DFT results

| compound | space group | functional | optical dielectric constant | ionic part of the relative permittivity | refractive index n | birefringence Δn | electronic zero-frequency reflectivity R(0) | electronic contribution to the polarizability [Å³ per formula unit] |
|---|---|---|---|---|---|---|---|---|
| WOF4 | I4, #79 | r2SCAN and r2SCAN+rVV10 | 2.67 | 1.88 | 1.64 | 0.195 | 0.058 | 6.75 |
| Cd3BeTe4 | I-42m, #121 | r2SCAN and r2SCAN+rVV10 | 7.44 | 2.87 | 2.73 | 0.029 | 0.215 | 40.5 |